| crystal | space group | system | method | relative energy taking the Immm atomic ordering with 48% unlike-species pairs as zero [meV atom⁻¹] |
|---|---|---|---|---|
| Pb₅Sn₂Te₇ | Immm, no. 71 | Immm atomic arrangement with 43% mixed pairs | GFN1-xTB (tight binding) | 6.257 |